We ran r2SCAN ΔSCF on a $\mathrm{Sb_{Ga}}$ center in InGaZnO$_{4}$ (P2/m, #10) (Ga and Zn ordered in rows, charge +2, atom: Ga with 4 O at 1.86 to 1.95 Å, 3.2 Å from the defect) (remark: such values missed their lab check, which had only other elements) and found that its change in gallium 2p binding energy from its perfect-crystal value is 1.04 eV, its initial-state Ga 2p binding-energy shift with respect to the pristine crystal is 1.06 eV and its core-hole screening component of the gallium 2p XPS chemical shift vs. the defect-free crystal is -0.02 eV.